## Si(OH)$_3$-OAs(OH)$_2$ + H$_2$F$_3$⁻ reaction in water (Si–O cleavage, cluster model of arsenic-doped oxide), 3 further explicit waters, etchant at 1 mol/L, associative path
r2SCAN-D4/SMD//B3LYP-D4 results
remark: this method missed its lab check; in ωB97M-V/SMD it lies below a neighboring minimum, so is no barrier from that side
Gibbs free energy change from the isolated reactants to the third transition state (coupled Si-O cleavage and H transfer) at 25 °C: 12.7 kJ/mol